[DFT-HSE06] BeAg2SiSe4 [I-4] (remark: doubtful): hole mass (harmonic mean over directions) = 0.469 m_e
[AK13] Li₄Si₂TeSe₄S [Cm, monoclinic]: hole mass (harmonic mean over directions) = 1.720 m_e
[PBEsol+D3(BJ)] trigonal K₂SiH₆: hole mass (harmonic mean over directions) = 0.914 m_e
[MGGAC] BaSrPbF₆ [Imm2, orthorhombic]: hole mass (harmonic mean over directions) = 3.027 m_e